## a Si dangling bond (backed by two Si and one O) near the interface of HfSiO4 on Si(001), 0.6 Å into the Si from interface 2, the lower (001) face of Si against HfSiO4, total charge 0, reaction: Si-Cl + H2O → Si-OH + HCl
HISS results
remark: one path at one site in one model; not checked against measurements
energy of the final state relative to the neutral passivated site alone and H2O in the gas: 0.61 eV